{"formula": "adsorbed CH₃CHCH₂ on Co/Si-terminated CoSi₂(110)", "xc": "detailed balance with unit sticking on rev-vdW-DF2", "remark": "this method missed its lab check on binding energies", "base-10 logarithm of the desorption rate constant in s⁻¹ at 200 °C": 4.1, "base-10 logarithm of the desorption rate constant in s⁻¹ at 300 °C": 6.5, "base-10 logarithm of the desorption rate constant in s⁻¹ at 400 °C": 8.1}
{"formula": "magnesium-doped wurtzite ZnO (33.3% of cation sites)", "case": "(0001)-oriented film at +3% epitaxial strain, biaxial, one Zn₃₂Mg₁₆O₄₈ special quasirandom structure, uniform switching through the hexagonal layered (h-BN-type) phase", "xc": "HSE06 on r²SCAN+rVV10 geometries", "theoretical band-gap energy (at the transition state) [eV]": 3.50}
{"formula": "COOH adsorbed on N-terminated ε-TaN(10-11)", "xc": "RPBE//rev-vdW-DF2", "remark": "the same calculation in rev-vdW-DF2 missed its lab check", "reaction energy to form it from the gases H₂O, CH₄ and H₂ [eV]": 0.63}
{"formula": "single Cl-for-O substitution in an amorphous InGaZnO₄ model obtained by cooling at 3 K ps⁻¹", "case": "first shell of the O site before the defect is introduced: Zn at 1.99 Å, In at 2.03 and 2.05 Å", "xc": "DFT-r2SCAN", "remark": "a learned potential made the glass; not checked against measurements; one site in one model", "ΔE_rxn of O vacancy filling (½Cl₂ reference, charge 0 → +1, EF = EC, negative when favored) [eV]": -1.95, "ΔE_rxn of O vacancy filling (½Cl₂ reference, charge +2 → +1, EF = EC, negative when favored) [eV]": -2.37}
{"formula": "a free-standing (100) film of 6 cation layers cut from body-centred tetragonal (P42/mnm) ZnO", "case": "indexed on a 5.5 × 5.5 × 3.3 Å cell, bare", "xc": "r²SCAN+rVV10", "remark": "not checked against measurements", "effective co-ordination number of cation layer 1, counting inwards from each face and averaging the two": 3.4, "effective co-ordination number of cation layer 2, counting inwards from each face and averaging the two": 3.9, "effective co-ordination number of cation layer 3, counting inwards from each face and averaging the two": 4.0}
{"formula": "the aqueous cleavage of the Si-Si bond of Si(GeH3)(SiH3)(OH)-SiH3 (a cluster model of SiGe) by HF", "case": "3 further explicit waters, etchant at 1 mol/L, associative path", "xc": "ωB97M-V/SMD//B3LYP-D4", "remark": "this method missed its lab check", "gas-phase electronic energy term in the Gibbs free energy barrier ΔG‡ at 25 °C [kJ mol⁻¹]": 85.5, "continuum solvation contribution to the Gibbs energy of activation at 25 °C [kJ mol⁻¹]": -45.6, "zero-point energy contribution to the Gibbs free energy of activation at 25 °C [kJ mol⁻¹]": 1.6, "thermal enthalpy part of the Gibbs energy barrier at 25 °C [kJ mol⁻¹]": 1.3, "-TΔS term in the Gibbs free energy barrier at 25 °C [kJ mol⁻¹]": 47.6}
{"formula": "amorphous In-Ga-Zn oxide (In:Ga:Zn = 5:1:6)", "case": "O atom (bonded to 1 In, 1 Ga and 2 Zn at 1.88 to 2.19 Å), defect-free, quenched sample 2", "xc": "DFT-r2SCAN", "remark": "such values missed their lab check; a learned potential made the glass; the sign means little, as η is near 1", "electric quadrupole coupling constant C_Q of the O-17 nucleus [MHz]": -2.91, "quadrupolar asymmetry": 0.90}
{"formula": "additional F atom in a-TiSi", "case": "average over structural realizations", "xc": "DFT-r2SCAN", "remark": "not checked against measurements; a saddle's energy may be too low, if the glass itself settled; a learned potential made the glass", "zero-point correction to the activation energy of permeation (from F2 gas) [eV]": 0.00}